Calculated properties

- La2Cu2PbSn in P-6m2, no. 187: PET-OMAD-S (machine-learned potential) elastic constant C44 36.34 GPa, Poisson's ratio (Hill average) 0.294, longitudinal speed of sound in a polycrystal 3.597 km/s, transverse speed of sound in a polycrystal 1.943 km/s, elastic Debye temperature 223.5 K
- BaCaMnO4 in Fmm2, no. 42: r2SCAN lattice constant a 5.392 Å, lattice constant b 5.393 Å, lattice constant c 12.74 Å, density 5.312 g/cm³, mean distance to the nearest neighbour 2.081 Å